Calculated properties

We ran HSE06 on r2SCAN geometries on an In atom (bonded to 5 O; 3.93 Å from the defect) at interstitial H (charge +1; as a hydroxyl; nearest metals Ga at 2.5 Å, In at 2.6 Å, In at 2.8 Å, Zn at 2.8 Å and Ga at 2.8 Å) in InGaZnO$_4$ in the amorphous state (remark: such values missed their lab check, which had only other elements; a learned potential made the glass) and found that its C_Q (e²qQ/h) of ¹¹⁵In is 463 MHz.